Calculated properties

Within PBEsol with a finer k-mesh on r2SCAN+rVV10 geometries, a short-circuited WSi2(110)/wurtzite AlN(0001)/WSi2(110) capacitor (8 cation planes thick, tetragonal WSi2 strained to fit the film, abrupt single-domain model) (remark: the same calculation in r2SCAN+rVV10 missed its lab check; an electrode reconstructed; includes any change in the interface's bonding) is found to have a ferroelectric modulation of the electron barrier height (polarisation away from minus towards the electrode) of -0.32 eV.
Within r2SCAN+rVV10 with PBEsol's Born charges and ε∞, perovskite SrHfO3 with 2 Al substituting for Hf and 1 O vacancy per 8 formula units (lowest arrangement found, stress-free, space group Amm2, pseudocubic axes a ≤ b ≤ c, single domain at 0 K and fixed strain) (remark: this method missed its lab check) is found to have a static relative permittivity εr (lowest principal value) of 20.3, an intermediate principal component of the diagonalized static dielectric tensor of 26.6 and a static dielectric constant εs (largest principal component) of 27.6.
Within r2SCAN+rVV10, a vacuum-separated HfO2 (100) slab containing 6 cation planes and constructed from the non-centrosymmetric orthorhombic structure (space group Pca2_1) (polar axis c, with 2 × (O replaced by NH) on each face per 25 Å² cell) (remark: not checked against measurements) is found to have a bond length averaged over cation layer 1 as counted from each of the two surfaces of 2.068 Å, a bond length averaged over cation layer 2 as counted from each of the two surfaces of 2.131 Å and a bond length averaged over cation layer 3 as counted from each of the two surfaces of 2.127 Å.
Within transition-state theory on r2SCAN+rVV10 (no better than guessing on published processes), the initial uptake of HfCl4 after the inhibitor acetylacetone (enol) (100 Pa; a full layer wherever it stays) on bare Cu(111) vs. methylated amorphous SiO2 standing in for SiOCH, σ(Si-CH3) = 2.8 nm⁻², σ(OH) = 1.4 nm⁻² (precursor at 10 Pa) (remark: this method missed its lab check on sticking probabilities; first steps on ideal surfaces, not a film's selectivity; one patch of a glass that a learned potential made; the slab may have a lower form; this approach missed its lab check on selectivity; uptake on Cu(111) may be too high) is found to have a log10(R_Cu(111)/R_SiOCH) for uptake at 150 °C of 0.7, a log10(R_Cu(111)/R_SiOCH) for uptake at 250 °C of 1.4 and a log10(R_Cu(111)/R_SiOCH) for uptake at 350 °C of 1.8.
An N atom (in C12H33HfN4; bonded to H, 2 C and Hf; donating an H bond to O) of reacted Hf(NEtMe)4 (turned into C12H33HfN4 (with H from the slab, on O)) on (0001)-oriented crystalline SiO2 (α-quartz) with 9.7 geminal surface hydroxyls per nm² (coverage 0.70 per nm²) was studied in r2SCAN on r2SCAN+rVV10 geometries (remark: other products may be lower), where its ground-state Bader charge of N equals -1.21 e, its N Bader charge (core-hole state, incl. hole charge) equals -1.22 e and its Bader electrons gained by the adsorbate upon core-hole creation (overestimates the charge transfer) equals 0.08.
the gas-phase dissociative ionization e⁻ + Si(NH2)(OMe) → Si(OMe) + NH2⁺ + 2 e⁻ was studied in ωB97M-V//ωB97X-D3(BJ) (remark: not checked against measurements), where its reaction threshold energy from thermochemistry at 0 K equals 15.63 eV.
the HfSi(210) surface reaction SiCl3I* → SiCl3* + I* (Si-terminated slab, cell edges b < c < a) was studied in harmonic transition-state theory on RPBE//rev-vdW-DF2 (remark: the barrier may be too low, as DFT didn't follow the whole path; it probably has a faster way to split), where its base-10 logarithm of the per-site reverse rate constant in s⁻¹ at 300 °C and unit coverages equals 2.0 and its log10 of the probability of reaction per surface impingement from the gas at 300 °C equals -0.1.
Within ωB97M-V//PBE0-D3(BJ), the gas-phase reaction AlH2I → AlHI + H (remark: not checked against measurements) is found to have a bond dissociation enthalpy at 298 K of 349.2 kJ mol⁻¹, a reaction Gibbs free energy at 298 K and 1 bar of 314 kJ mol⁻¹, a reaction Gibbs free energy at 500 K and 1 bar of 289 kJ mol⁻¹ and a reaction Gibbs free energy at 700 K and 1 bar of 264 kJ mol⁻¹.
An O atom (bonded to 2 In and 2 Ga; 3.04 Å from the defect) at interstitial H (charge +1; as a hydroxyl; nearest metals In at 2.6 Å, Zn at 2.7 Å, In at 2.7 Å, Ga at 2.7 Å and In at 2.8 Å) in non-crystalline In–Ga–Zn oxide with [In]:[Ga]:[Zn] = 3:1:1 was studied in LAK on r2SCAN geometries (remark: such values missed their lab check; a learned potential made the glass), where its ¹⁷O quadrupolar coupling constant C_Q equals -2.18 MHz.
The initial uptake of MoO2Br2 with no inhibitor on bare Mo(110) surface relative to amorphous TiO2 with 4.1 OH nm⁻² (precursor at 10 Pa) was studied in transition-state theory on r2SCAN+rVV10 (no better than guessing on published processes) (remark: this method missed its lab check on sticking probabilities; first steps on ideal surfaces, not a film's selectivity; one patch of a glass that a learned potential made; this approach missed its lab check on selectivity; uptake on Mo(110) may be too high; uptake on TiO2 may be too high), where its log10(R_Mo(110)/R_TiO2) for uptake at 250 °C equals 0.0, its log10(R_Mo(110)/R_TiO2) for uptake at 400 °C equals 0.0 and its log10(R_Mo(110)/R_TiO2) for uptake at 550 °C equals 0.3.
The reaction SiH3CH3(g) → SiH2CH3* + H* (dissociative adsorption) at the two atoms of one dimer (bare Si and bare Si) on clean Si(001)-(2×1) surface with one Sn substituted just below the reaction site (2.36 nm² cell) was studied in transition-state theory on HSE06-D3(BJ)//r2SCAN+rVV10 (remark: r2SCAN+rVV10 missed its lab check on barriers), where its log10 of the rate in s⁻¹ per unoccupied site for gas-phase reactant at 1 Torr crossing the barrier at 400 °C equals 4.2, its log10 of the rate in s⁻¹ per unoccupied site for gas-phase reactant at 1 Torr crossing the barrier at 600 °C equals 3.7, its log10 of the rate in s⁻¹ per unoccupied site for gas-phase reactant at 1 Torr crossing the barrier at 800 °C equals 3.4, its log10 of the rate in s⁻¹ per unoccupied site for gas-phase reactant at 1 Torr crossing the barrier at 1000 °C equals 3.3, its lg(k/s⁻¹), adsorbed state → TS, at 400 °C equals 9.7 and its lg(k/s⁻¹), adsorbed state → TS, at 600 °C equals 10.3.
Within DFT-LDA, polar o-Hf0.5Zr0.5O2 with 6.25% of the cations replaced by Ga and 1.56% of the O sites left vacant as compensation (clamped to the polar phase's (111) plane at 0% biaxial strain, in its own lowest orientation, one quasi-random Hf15Zr15Ga2O63 cell) (remark: not checked against measurements) is found to have a pseudocubic short-axis length of 4.987 Å, an intermediate axis length of the pseudocubic unit cell of 5.006 Å and a largest pseudocubic lattice parameter of 5.185 Å.
one Y atom on free-standing monolayer 1H-WS2 with a vacancy of one W and all its six S neighbours was studied in rev-vdW-DF2 on r2SCAN+rVV10 geometries (remark: not checked against measurements; the empty opening is metastable; leaving the opening costs more), where its Eb for penetration through the sheet, from the landing site equals 0.38 eV.
the oxidative addition reaction IrH(CO)3 + H2 → IrH3(CO)3 in the gas phase was studied in PW6B95-D3(BJ)//ωB97X-D3(BJ) (remark: the same calculation in ωB97M-V missed its lab check on transition metals' reaction enthalpies), where its ΔHr(T = 298 K) equals -67.9 kJ mol⁻¹.
Heusler AlAu2Sc ((001) top surface, current in that plane and perpendicular to [110], single crystal with fully diffuse surfaces) was studied in r2SCAN + a Boltzmann size-effect model (remark: not checked against measurements; its bulk resistivity comes from a calculation that missed its lab check; the phonons aren't converged; the lattice has imaginary phonons at 295 K in one or more functionals), where its ρ(295 K) of a square wire, w = h = 5 nm equals 65.1 μΩ cm, its ρ(295 K) of a square wire, w = h = 10 nm equals 52.9 μΩ cm and its ρ(295 K) of a square wire, w = h = 20 nm equals 47.3 μΩ cm.
Within r²SCAN, an O atom (bonded to 3 Ga; 3.10 Å from the defect) at an O vacancy (charge +2; the missing O was bonded to 1 In and 2 Ga; nearest metals Ga at 2.1 Å, In at 2.3 Å, Ga at 2.8 Å, In at 3.4 Å and Ga at 3.4 Å) in amorphous In-Ga-O with In:Ga = 3:1 (remark: not checked against measurements; a learned potential made the glass; includes a lasting rearrangement of the glass; without the cell's charged background, about 0.2 eV higher per unit of positive charge; with the core hole its sign may differ) is found to have an initial-state contribution to the O 1s binding energy shift from the average over O atoms in the defect-free film of 0.34 eV and an initial-state chemical shift of the O 1s XPS binding energy from the same atom's defect-free value of 0.31 eV.
cation-codoped polar orthorhombic HfO2 containing La (6.25% of cation sites) and Ta (6.25% of cation sites) (stress-free, one quasi-random Hf28La2Ta2O64 cell, uniform polarization reversal with the polar and spacer layers swapping roles) was studied in DFT-LDA (remark: the same calculation in r2SCAN+rVV10 missed its lab check; another path to the same state is lower; real films switch at far lower fields), where its intrinsic coercive field from the maximum slope of the switching path, forward equals 16.3 MV/cm and its Ec (intrinsic, max. path slope, backward) equals 17.1 MV/cm.
a free-standing α-Ga2O3(11-20) slab (corundum, R-3c) with 7 cation layers (indexed on a 5.0 × 5.0 × 13.4 Å cell, bare) was studied in r2SCAN+rVV10 (remark: not checked against measurements), where its surface energy per unit area (mean of both faces) equals 1.9 J/m^2, its energy relative to the bulk β (C2/m) phase equals 328.0 meV per cation, its energy of the crystal that it was cut from relative to the bulk β (C2/m) phase equals -1.3 meV per cation and its abs(E_vac(top face) − E_vac(bottom face)) equals 0.00 eV.
Within ωB97M-V//ωB97X-D3(BJ), gaseous BCl(NMe2)2 (name: chlorobis(dimethylamino)borane) is found to have a proportion of N 2p character in the vertically ionised molecular orbital of 76 %, a proportion of H 1s character in the vertically ionised molecular orbital of 18 % and a r.m.s. radius of the orbital that loses an electron on vertical ionisation of 2.0 Å.
the dissociation of adsorbed NCH2CH2N into adsorbed NCH2CHN and H on the Al/Ni-terminated NiAl(110) surface was studied in harmonic transition-state theory on optB88-vdW//rev-vdW-DF2 (remark: the same calculation in rev-vdW-DF2 missed its lab check on barriers), where its decadic logarithm of the forward rate coefficient in s⁻¹ at 200 °C equals 4.2, its decadic logarithm of the forward rate coefficient in s⁻¹ at 300 °C equals 5.7, its decadic logarithm of the forward rate coefficient in s⁻¹ at 400 °C equals 6.9 and its base-10 logarithm of the per-site reverse rate constant in s⁻¹ at 300 °C and unit coverages equals 8.0.
the gas-phase dissociation AsH2(NEt2)⁻ → AsH2 + NEt2⁻ was studied in ωB97M-V//ωB97X-D3(BJ) (remark: not checked against measurements; the ion is at best metastable), where its energy change on dissociation at 0 K equals 0.89 eV.
The reaction Br* + H* → HBr(g) (recombinative desorption) at an atom of a step's edge and the lower terrace's nearest (C-Br and Si-H) on otherwise H-passivated 4H-SiC(0001) surface with bilayer-high steps (2.62 nm² cell) was studied in HSE06-D3(BJ)//r2SCAN+rVV10 (remark: not checked against measurements; a state with two lone dangling bonds may have a lower, spin-polarized form), where its net reaction energy to the desorbed, separated products equals 2.88 eV.
MoOCl4 adsorbed on a full inhibitor layer of aniline (bound by aniline + OH* → C6H6N* + H2O; 4.5 per nm²), less one molecule per cell, on a-Al2O3 with a surface OH coverage of 7.2 per nm² (1.11 nm² cell) was studied in r2SCAN+rVV10 (remark: not checked against measurements; includes a rearrangement of the surface; one patch of a glass that a learned potential made; the slab has a lower form), where its molecular adsorption energy (negative if bound) equals -1.25 eV.
Within r²SCAN, O migration by the interstitial mechanism in Zr (space group P63/mmc) (at the highest saddle for diffusion in three dimensions, O next to 3 Zr) is found to have a nearest O–Zr separation of 2.04 Å, a distance between the O atom and the closest Zr site of the perfect lattice of 1.86 Å and an O jump distance of 2.26 Å.
NH3 on the Al/Sc-terminated (111) surface of Al3Sc was studied in r2SCAN+rVV10//rev-vdW-DF2 (remark: the same calculation in rev-vdW-DF2 missed its lab check), where its surface binding energy of the adsorbate, Eb (negative if bound) equals -1.11 eV.
Within r²SCAN, an In atom (neighbours O at 2.04, 2.12, 2.16, 2.19 and 2.20 Å; nearest metal Zn at 3.03 Å; 3.57 Å from the defect) at an O vacancy holding two H (charge +1; as two H on metals; the missing O was bonded to 2 In and 2 Zn; nearest metals Zn at 1.9 Å, In at 2.1 Å, In at 2.3 Å, Zn at 3.0 Å and Zn at 3.4 Å) in amorphous In-Zn oxide (In:Zn = 1:2) (remark: a learned potential made the glass; this method's Ga and In couplings were 30 to 70% too small in two measured radicals; the isotropic part lacks core polarization; this form is never the stable one in HSE06) is found to have an A_iso(¹¹⁵In) of -36.3 MHz, a ¹¹⁵In hyperfine interaction along the principal axis of weakest coupling of -35.8 MHz, a ¹¹⁵In hyperfine coupling tensor principal component (intermediate in magnitude) of -36.4 MHz and a principal hyperfine parameter Aii of ¹¹⁵In (largest in magnitude) of -36.7 MHz.
N on O's site in amorphous InGaZnO4 of low density (4.75 g/cm³) (Fermi level at the conduction band minimum, against ½N2 and ½O2) was studied in r²SCAN (remark: a learned potential made the glass; not checked against measurements, and a related check on crystals missed), where its σ(E_f) over sites, q = +1 equals 0.43 eV and its σ(E_f) over sites, q = -1 equals 0.32 eV.
Within PBE0-D3(BJ)//ωB97X-D3(BJ), the gas-phase dissociative ionization e⁻ + Nb(NtBu)(OH) → Nb(NtBu)⁺ + OH + 2 e⁻ (remark: not checked against measurements; a ground state's spin is unsure) is found to have a reaction threshold energy from thermochemistry at 0 K of 11.12 eV.
magnesium- and germanium-codoped wurtzite GaN, with 4.17% and 4.17% of cation sites occupied, respectively (stress-free, one quasi-random Ga44Mg2Ge2N48 cell, single domain) was studied in GGA-PBEsol (remark: the same calculation in r2SCAN+rVV10 missed its lab check), where its d33 equals 2.8 pm/V, its d31 equals -1.5 pm/V, its d15 equals -3.3 pm/V and its piezoelectric strain coefficient d33,f of a laterally clamped film, along c equals 2.09 pm/V.
Within B3LYP-D4/C-PCM, the first transition state in the aqueous cleavage of the Si-O bond of Si(OH)3-OSiH3 (a cluster model of SiO2) by water (helped by H2PO4⁻) (3 further explicit waters, etchant at 1 mol/L, associative path; at this point: Si-O forms) is found to have a Si–O distance to the leaving group of 1.681 Å, an imaginary frequency magnitude of 122 cm-1, a silicon–oxygen separation along the forming bond of 2.259 Å and an angle between the incoming and leaving groups at the reaction center of 177 °.
Within GGA-PBEsol, Co at the Σ5 (310)[001] symmetric tilt grain boundary in fcc Ir (one solute atom per 0.94 nm²) (remark: only its sign in r2SCAN was checked against measurements) is found to have a Rice-Wang change in work of separation per solute atom, solute left in its as-cleaved position (negative if embrittling) of 0.36 eV.
Within optB88-vdW//rev-vdW-DF2, CH3NC(CH3)(O)NCH3 adsorbed on Co(0001) (remark: the same calculation in rev-vdW-DF2 missed its lab check) is found to have an E_form using CH4, NH3, H2O and H2 gases as references of 3.96 eV.